First-principles data

Within revM11, a S$_{Se}$ center (site 1 of 4) in Sc$_{2}$GeSe$_{4}$ (R3m) (1/16 substitution) is found to have a theoretical largest gap near E$_{F}$ of 4.690 eV and a theoretical occupied-unoccupied gap of 4.690 eV.